DFT results

When a Zn atom (bonded to 5 O; 3.97 Å from the defect) at interstitial H (charge -1; as H on metal; nearest metals Zn at 1.7 Å, In at 1.9 Å, Zn at 2.4 Å, In at 3.1 Å and Ga at 3.5 Å) in amorphous InGaZnO4 is calculated with HSE06 on r²SCAN geometries (remark: such values missed their lab check; a learned potential made the glass; usually not the lowest form at this charge), the quadrupole coupling C_Q of ⁶⁷Zn is 21.6 MHz.
When interstitial Cu in ZnTe (F-43m) is calculated with r²SCAN+rVV10 with HSE06 band edges (remark: a lower state may be missing; a further charge may be stable), the highest stable charge is 1 e.